When NbBiK₂O₆ in Pmc2₁ is calculated with hybrid DFT (HSE06), the computed minimum direct band gap is 0.91 eV and the computed band gap including spin-orbit coupling is 0.94 eV. When Fe₂LaBa₂O₆F in P4/nmm is calculated with r²SCAN+U, the density is 6.23 g/cc and the E_compound − E_competing phases is 0 meV/atom. We ran r²SCAN+rVV10 on Al₃DyC₃ in R3m and found that its enthalpy of formation is -0.4 eV atom⁻¹. When Cs₂PbC₁₄Bi₆ in P1 is calculated with r²SCAN+rVV10, the density is 5.93 g/cc, the cohesive energy is 5.60 eV atom⁻¹ and the density of states at the Fermi level is 0.16 per eV per atom. We ran r²SCAN+U on K3MoO5 in P4/nmm and found that its net spin moment is 0.0 μB/atom. We ran DFT (r2SCAN) on MoCoGeAs in P21/m and found that its bulk modulus K is 178 GPa. We ran the study of adsorption in HSE06+D4 (starting from r²SCAN's structures) on the (0001) surface of Al₂Ti₂N in P-3m1 and found that its hydrogen adsorption energy E_ads at the HSE06-D4 level is -0.13 eV, its nitrogen adsorption energy E_ads at the HSE06-D4 level is -2.09 eV and its HSE06-D4 adsorption energy of H relative to that of N is 1.95 eV. When CrOF in P-3 is calculated with r²SCAN+U+rVV10, the maximum local magnetic moment is 2.39 Bohr magnetons, the net magnetization is 0.00 T and the FM stabilisation energy against the most favourable competing order is -27 meV per magnetic atom. When the (100) surface of barium hexatitanate in P-1 is calculated with DFT (r2SCAN), the specific surface energy is 0.8 J m-2. We ran DFT (r2SCAN) on the (01-12) surface of HgZrB₂O₆ in R-3 and found that its VBM depth below vacuum is 7.6 eV. We ran DFT (r2SCAN) on the (110) surface of LaLi₃N₂ in Pmc2₁ and found that its VBM depth below vacuum is 2.0 eV. We ran the study of adsorption in HSE06+D4 (starting from r²SCAN's structures) on the (0001) surface of Sn₄Ni₉Te₈ in P6₃/mmc and found that its ΔE_ads(COOH) at the HSE06-D4 level is -1.00 eV, its ΔE_ads(HCOO) at the HSE06-D4 level is -1.20 eV and its HSE06+D4 adsorption energy difference (COOH minus HCOO) is 0.20 eV. When the (0001) surface of K₃CsSeS in R-3m is calculated with HSE06, as a correction to r²SCAN, the HSE06 ionization potential of the most stable surface is 2.77 eV and the electron affinity χ calculated with HSE06 is -0.12 eV. We ran hybrid DFT (HSE06) on Rb₂KGaO₅ in P-1 and found that its computed bandgap energy is 4.6 eV. When the (11-20) surface of ThNi5 in P6/mmm is calculated with DFT (r2SCAN), the specific surface energy is 2.2 J m-2. When BiHgW₂Nb₂Ti₂ in Cmcm is calculated with DFT (r2SCAN), the modulus of rigidity is 39 GPa and the modulus of elasticity is 107 GPa. We ran DFT (r2SCAN) on Tc3Pt in P63/mmc and found that its mean atomic volume is 14 Å³/atom. When Al₂Mg₃Ge₃P₈ in P-4 is calculated with hybrid DFT (HSE06), the computed minimum direct band gap is 2.07 eV and the computed band gap including spin-orbit coupling is 2.04 eV. As measured, Ag (fcc, Fm-3m) has a cohesive energy of 2.95 eV per atom. As measured, Ag (phase not stated) has a density of 10.5 g/cm³ (293 K, cubic). When Ag in Cm is calculated with r²SCAN+rVV10, the density is 10.19 g/cc, the E_compound − E_competing phases is 56 meV/atom, the cohesive energy is 3.11 eV atom⁻¹ and the density of states at the Fermi level is 0.24 per eV per atom. When Li4CoFe3O8 in Pmma is calculated with r²SCAN+U, the mean atomic volume is 9 Å³/atom. We ran DFT (r2SCAN) on Cr₆InTe₈ in P-3m1 and found that its modulus of rigidity is 24 GPa and its modulus of elasticity is 63 GPa. When TiHfC in P6₃/mmc is calculated with DFT-PBEsol, the modulus of rigidity is 96 GPa and the modulus of elasticity is 237 GPa. When AlGaIn₂O₆ in Pna2₁ is calculated with DFT (r2SCAN), the net spin moment is 0.0 μB/atom. We ran r²SCAN, against HSE06's band edges on interstitial H in Ca2Sc2O5 in Pnma and found that its donor energy level below the bottom of the conduction band is 2.33 eV, its depth ΔE of the deepest defect level from the closer of E_c and E_v is 2.33 eV, its acceptor level above the VBM is 3.00 eV and its formation energy of H_i⁺ at the VBM relative to H₂ gas is -1.46 eV. When a neutral vacant O site in ThSc₈La₇O₂₄ in P-1 (oxygen chemical potential at its upper limit) is calculated with DFT (r2SCAN), the ΔE_f is 6.7 eV. We ran hybrid DFT (HSE06) on VTiCa₂O₆ in P2₁/c (remark: the magnetic order is undecided) and found that its net spin moment is 0.1 μB/atom. We ran DFT (r2SCAN) on Pt₄Ni₂Si₃ in I4/mmm and found that its computed bandgap energy is 0.0 eV. We ran r²SCAN+rVV10 on Na₃SeS₂ in P-62m and found that its enthalpy of formation is -1.0 eV atom⁻¹. When Al₅NbTiSi in P4/mmm is calculated with DFT (r2SCAN), the density is 4.12 g/cc, the E_compound − E_competing phases is 22 meV/atom, the cohesive energy is 4.65 eV atom⁻¹ and the density of states at the Fermi level is 0.33 per eV per atom. When rhombohedral cesium germanium tribromide in R3m is calculated with G0W0 with spin-orbit coupling, the computed bandgap energy is 1.9 eV. When Al₅Si₁₈C₂₀PN₄ in Pm is calculated with DFT (r2SCAN), the ε_∞ (r2SCAN) is 6.25. When NaRh5P3 in P4/nmm is calculated with DFT (r2SCAN), the modulus of rigidity is 66 GPa and the modulus of elasticity is 169 GPa.